Simulation summary

- 2H-tantalum(IV) sulfide, (0001)-plane biaxial strain: +1%: rVV10 density of states within about 0.2 eV of the Fermi level 0.861 states/eV per atom, energy relative to the unstrained cell 3.220 meV/atom, mean in-plane stress, positive in tension 2.417 GPa
- Pd6Cu2B [Fm-3m]: mBEEF density of states within about 0.2 eV of the Fermi level 0.534 states/eV per atom
- Ti4FeAu3 [P4/mmm], (110)-plane biaxial strain: -0.75%: r2SCAN density of states within about 0.2 eV of the Fermi level 1.055 states/eV per atom, energy relative to the unstrained cell 1.393 meV/atom, mean in-plane stress, positive in tension -1.527 GPa
- Lu2SiSe [R-3m]: AM05 density of states within about 0.2 eV of the Fermi level 0.251 states/eV per atom, mean Fermi velocity 5.146 10⁵ m/s